Ru (space group P63/mmc), sulfur atoms randomly occupying ruthenium lattice sites, N_defects/N_sites = 12.0/100 | r²SCAN on PBEsol geometries (remark: many defects may have changed form on relaxing) | density of states at the Fermi level: 0.83 states/(eV atom)
Si_Hf in the TaC(001)/m-HfO2(001)/TaC(001) stack, 3.2 Å from the electrode's outer plane at interface 1, in the monoclinic HfO2, at a site bonded to 1 C + 5 O, 7.5×10¹³ per cm² | HSE (remark: one site in one model; the defect moves or rebonds away from this site; includes another atom's leaving its site; includes a wider rearrangement of the stack; a hybrid's energy for a metal is a doubtful reference; not checked against measurements) | formation energy at the electrode's Fermi level (against Si and hcp Hf): 2.21 eV
hydroxylated (101) face of α-cristobalite (SiO2) bearing 4.9 Q³ silanols per nm², etch step (*O)SiF3 + FNO(g) → *ONO + SiF4(g) (FNO breaking the last Si-O back bond; once the site has reacted with 2 HF), cell area 1.63 nm² | HSE06-D3(BJ)//r²SCAN+rVV10 with a ωB97M-V cluster correction (remark: not checked against measurements) | adsorption energy before reaction (negative if bound): -0.42 eV | reaction energy (from the separated reactants to the separated products): 0.09 eV | reaction energy (from the separated reactants to the adsorbed products, before desorption): -0.17 eV | desorption energy of the gaseous product: 0.26 eV
HfO2 (space group Pca21), Zr on Hf's site next to a vacancy of O, charge +1, spin 1/2, on the O site with 3 Hf at a mean 2.10 Å, about C1 symmetry, nucleus: Zr with 6 O at 2.11 to 2.21 Å, part of the defect and with the most spin | r²SCAN on HSE06 geometries (remark: the electron may be partly the host's own) | quadrupole coupling eQVzz/h of ⁹¹Zr: -57.6 MHz | net spin on the atom (in its Voronoi cell): 0.280 electrons